CsYSSe in R3m, on the lattice of CsScSSe by DFT-r2SCAN → average nearest-neighbor distance 2.902 Å, Y-site bond length averaged over the 6 nearest neighbours 2.766 Å
ordered In0.25Al0.75P0.5Sb0.5 in Cm, +1.5% shear strain between [010] and [001] by DFT-PBEsol (remark: without LO-TO splitting) → highest Γ-point phonon frequency 388 cm-1
LaPd4Al3 in R-3m by DFT-PBEsol → formation energy -0.87 eV atom⁻¹
ErCoCu in Imma by PET-OMat-S (machine-learned potential) → isotropic shear modulus μ (Hill approximation) 36.90 GPa, Young's modulus (Voigt–Reuss–Hill average) 99.42 GPa, ν_H 0.347, longitudinal sound velocity v_l (polycrystalline) 3.905 km s⁻¹, transverse wave speed c_T in a polycrystalline solid 1.889 km s⁻¹, Debye temperature from elastic wave velocities 253.5 K